Au$_6$In$_2$Sn intermetallic (C2/m), (100) surface, 4.3 Å film; hybrid DFT (HSE06) (remark: doubtful); E$_{vac}$ − E$_F$ 4.21 eV
potassium zinc phosphide KZnP, slab model of the (11$\bar{2}$0) surface, about 8 Å thick; PBEsol+D3(BJ); conduction band minimum below the vacuum level 2.42 eV
platinum silver fluoride PtAgF$_6$ (R$\bar{3}$), neutral fluorine-site vacancy (V$_{F}$), 32-atom cell; optB88-vdW; near-Fermi-level density of states (DOS, window half-width ≈ 0.4 eV) 0.678 states/eV per atom
Hf$_2$VS$_4$Te$_2$ (C2/m); rev-vdW-DF2; enthalpy of formation -1.14 eV atom⁻¹
hafnium titanium germanide HfTi$_2$Ge$_2$ (P4/mbm); DFT-PBEsol; near-Fermi-level density of states (DOS, window half-width ≈ 0.4 eV) 0.725 states/eV per atom
Li$_3$Ta$_3$O$_8$N (P1), far pair; DFT (r2SCAN); total magnetization of the cell 2 μB; highest spin moment of any atom 1.411 μB
zinc-blende gallium antimonide (F$\bar{4}$3m); OFR2; calculated HOMO-LUMO gap 0.168 eV
cobalt platinum fluoride CoPtF$_6$ (R$\bar{3}$), cobalt-site chromium (Cr$_{Co}$), 1 in 4; SCAN+rVV10 (remark: doubtful: it includes the strain energy of another functional's geometry); substitution energy -1.93 eV
Ba$_2$RhIr$_3$Sn$_4$ intermetallic (P$\bar{4}$m2), neutral tin-site vacancy (V$_{Sn}$) (site 3 of 3), 30-atom cell; hybrid DFT (HSE06); near-Fermi-level density of states (DOS, window half-width ≈ 0.4 eV) 0.408 states/eV per atom
V$_3$Ru$_5$ intermetallic (Pbam); OFR2 (remark: doubtful: it includes the strain energy of another functional's geometry); enthalpy of formation -0.25 eV atom⁻¹
niobium ruthenium boride Nb$_3$Ru$_5$B$_2$ (P4/mbm), neutral niobium-site vacancy (V$_{Nb}$) (8-fold site), 40-atom cell, from the pure elements; DFT (r2SCAN) (remark: doubtful); formation energy 3.05 eV
CaCo$_2$BP (I4mm), (100) surface, 5.4 Å film; v2-sregTM; near-Fermi-level density of states (DOS, window half-width ≈ 0.2 eV) 0.576 states/eV per atom
KSO4 (P-1), neutral K vacancy, 24-atom cell, from the pure elements; hybrid DFT (HSE06) (remark: doubtful: it includes the strain energy of another functional's geometry); formation energy 5.93 eV
NaCuBrI (P3m1), (11-20) surface, 6.5 Å film; hybrid DFT (HSE06); calculated band-gap energy 3.95 eV
InAl4N5 (Imm2), neutral N vacancy (next to 3 Al and 1 In), 50-atom cell; DFT (r2SCAN); total magnetization of the cell 1 μB; highest spin moment of any atom 0.070 μB
InAl$_2$P$_2$As (I$\bar{4}$m2), (100) surface, 6.0 Å film; DFT-PBEsol; calculated lowest direct bandgap 0.662 eV
manganese cobalt oxide Mn$_2$CoO$_6$ (C2/m), 2D sheet, 2 layers; DFT (r2SCAN) (remark: not the ground state); magnetic moment per atom 0.78 Bohr magnetons per atom
MnFeS3 (P21/m), (010) surface, 8.1 Å film; HSEsol; magnetic moment per atom 1.00 Bohr magnetons per atom
Au2Ag (Pnma); DFT (LDA); near-Fermi-level density of states (DOS, window half-width ≈ 0.4 eV) 0.269 states/eV per atom
nickel gold telluride NiAuTe$_4$ (P2/m), gold-site aluminum (Al$_{Au}$), 1 in 4; PBEsol+DMFT; max. long-lived d moment (PM state) 0.120 μB; largest instantaneous d-shell moment m$_{inst}$ 1.021 μB
Hg$_3$S$_2$Se (Cmc2$_1$), (010) surface, 10.9 Å film; BEEF-vdW; E$_{vac}$ − E$_{VBM}$ 5.75 eV
Ga$_2$SeS, sulfur-site nitrogen (N$_{S}$) in a sheet, 1 in 8; DFT-PBEsol; conduction band minimum below the vacuum level 5.53 eV
LaZnAsN (R3m), (11-20) surface, 4.0 Å film; mBEEF (remark: doubtful: it includes the strain energy of another functional's geometry); γ$_{surf}$ 0.67 J m⁻²
LaCo$_2$Zn$_5$ intermetallic (Immm); hybrid DFT (HSE06); calculated band-gap energy 0.00 eV